First-principles data

HSE06-D3(BJ)//r2SCAN+rVV10 run on a-SiO2 at a surface coverage of 4.1 OH/nm², reaction O-H* + O-Al(NMe2)2* → (O)2Al(NMe2)* + HNMe2 (later ligand exchange; following O-H* + Al(NMe2)3 → O-Al(NMe2)2* + HNMe2; the grafted Al is bonded to one O and one OH of the surface), 1.45 nm² cell (remark: may be largely strain; one patch of a glass that a learned potential made) finished: calculated band gap of the thin slab after the reaction step (surface states included, any gas-phase product removed) = 6.60 eV, ε_HOMO of the product slab relative to the vacuum level after removal of any volatile product = -8.02 eV, energy of the slab's lowest unoccupied state relative to the vacuum level after reaction and removal of any gas-phase product = -1.42 eV